When CuMnCl3 (R-3) is calculated with the RPA on the spins' coupling (on r2SCAN+U's orbitals) (remark: too small to rank the orders), the lead of parallel spins by the RPA is 0.0 meV per magnetic atom.
We ran the RPA on the spins' coupling (on r2SCAN+U's orbitals) on Mg3FeO4 (Pm-3m) and found that its lead of parallel spins by the RPA is -75 meV per magnetic atom and its coupling across one anion by the RPA is -12.5 meV.
We ran the RPA on the spins' coupling (on r2SCAN+U's orbitals) on Y2MnS4 (Cmc21) (remark: too small to rank the orders) and found that its lead of parallel spins by the RPA is -5 meV per magnetic atom.
We ran the RPA on the spins' coupling (on r2SCAN+U's orbitals) on perovskite CaMoO3 and found that its lead of parallel spins by the RPA is -81 meV per magnetic atom and its coupling across one anion by the RPA is -20.3 meV.
We ran the RPA on the spins' coupling (on r2SCAN+U's orbitals) on defect chalcopyrite manganese selenogallate (u: 2.0) (remark: too small to rank the orders) and found that its lead of parallel spins by the RPA is 0.0 meV per magnetic atom.
When Li2Mn3TiO8 (C2/m) is calculated with the RPA on the spins' coupling (on r2SCAN+U's orbitals), the lead of parallel spins by the RPA is -26 meV per magnetic atom.
When PtCrSbO6 (P42nm) is calculated with the RPA on the spins' coupling (on r2SCAN+U's orbitals) (remark: too small to rank the orders), the lead of parallel spins by the RPA is -2 meV per magnetic atom.
We ran the RPA on the spins' coupling (on r2SCAN+U's orbitals) on Ba2CuMn2F14 (C2/c) (remark: too small to rank the orders) and found that its lead of parallel spins by the RPA is -3 meV per magnetic atom.
When angelellite (Fe4O3(AsO4)2) is calculated with the RPA on the spins' coupling (on r2SCAN+U's orbitals), the lead of parallel spins by the RPA is -146 meV per magnetic atom.
When Tl2MnSnTe4 (I-42m) is calculated with the RPA on the spins' coupling (on r2SCAN+U's orbitals), the lead of parallel spins by the RPA is -8 meV per magnetic atom.
We ran the RPA on the spins' coupling (on r2SCAN+U's orbitals) on ZnMnO3 (R-3) (remark: too small to rank the orders) and found that its lead of parallel spins by the RPA is 2 meV per magnetic atom.
We ran the RPA on the spins' coupling (on r2SCAN+U's orbitals) on BiCoO3 (Pnma) and found that its lead of parallel spins by the RPA is -197 meV per magnetic atom.